First-principles data

1. OH-terminated amorphous SiO₂ (4.1 OH nm⁻²), C atom (in C4H10O2Si; bonded to 2 H, O and C; one of 2 alike) of the adsorbed product of the step O-H* + O-Si(OEt)3* → (O)2Si(OEt)2* + EtOH (earlier: Si(OEt)4 binds at O-H and loses OEt as EtOH), 0.69 nm⁻² coverage: r²SCAN on r²SCAN+rVV10 geometries (remark: one small patch, and a learned potential made the glass; the surface is metastable, as it has a lower form; the product may have lower forms) Bader charge of C (ground state) 0.43 e, Bader charge of C (with the core hole, counting its charge) -0.57 e, adsorbate's gain of Bader electrons with the core hole (which overstates the charge transfer) 0.09